DFT results

CeY$_{2}$PuO$_{8}$ (Pmmm, orthorhombic) / r2SCAN+U / electrons per atom (filled shells, Ce 5d) 1.4 / band centre from the valence band top (filled shells, Ce 5d) -3.04 eV / electrons per atom (filled shells, Ce 4f) 0.8 / band centre from the valence band top (filled shells, Ce 4f) -1.43 eV / electrons per atom (filled shells, Y 4d) 1.1 / band centre from the valence band top (filled shells, Y 4d) -2.87 eV
Tl2PaCl6 (P21/c) / HSE06 / theoretical least direct gap 3.33 eV